DFT results

Crystal & Case & Method & d_min(Ce–O), q = +3 [Å] & Δr(Ce) from the lattice site, q = +3 [Å] & d_min(Ce–O), q = +1 [Å] & Δr(Ce) from the lattice site, q = +1 [Å] & d_min(Ce–O), q = -1 [Å] & Δr(Ce) from the lattice site, q = -1 [Å] \\
\hline
ferroelectric LiTaO₃ & Ce_Ta defect & HSE06 & 2.08 & 0.20 & 2.07 & 0.16 & 2.12 & 0.04 \\